Crystal; Case; Functional; Remark; Peak energy of the O K-edge absorption (5th of 5 peaks) [eV]
a-In–Ga–Zn–O with cation ratio In:Ga:Zn = 10:1:1; O atom (neighbours In at 2.01 Å (which has 6 O), In at 2.10 Å (6 O), In at 2.11 Å (6 O)), no defects, quench #7, broadening = 1 eV, energy calibrated to expt. ZnO peak; r2SCAN with half a core hole; "such values missed their lab check; a learned potential made the glass"; 545.8